DFT results

Q: What does r2SCAN+U give for CuO24P6Sn2Ti3 in #1?
A: The Pugh's ductility index (B/G) is 1.91, the speed of longitudinal sound waves is 4.91 km/s, the vt is 2.73 km/s, the Debye velocity is 3.04 km/s, the characteristic Debye temperature Θ is 385 K and the κL,min is 1.0 W/(m K).

Q: What does DFT (r2SCAN) give for ScNiAl4 in Cmcm (remark: metallic, and in good metals electrons carry most of the heat)?
A: The Pugh's ductility index (B/G) is 1.66, the speed of longitudinal sound waves is 7.27 km/s, the vt is 4.20 km/s, the Debye velocity is 4.67 km/s, the characteristic Debye temperature Θ is 551 K and the κL,min is 1.4 W/(m K).

Q: What does DFT (r2SCAN) give for CuO6RuSr in #5?
A: The Pugh's ductility index (B/G) is 2.78, the speed of longitudinal sound waves is 5.14 km/s, the vt is 2.53 km/s, the Debye velocity is 2.84 km/s, the characteristic Debye temperature Θ is 357 K and the κL,min is 1.0 W/(m K).

Task: estimate the r2SCAN+rVV10 result for Pt2Te3Se in C2/m (remark: metallic, and in good metals electrons carry most of the heat).
Answer: Pugh's ductility index (B/G) 1.66, speed of longitudinal sound waves 3.20 km/s, vt 1.85 km/s, Debye velocity 2.05 km/s, characteristic Debye temperature Θ 212 K and κL,min 0.46 W/(m K)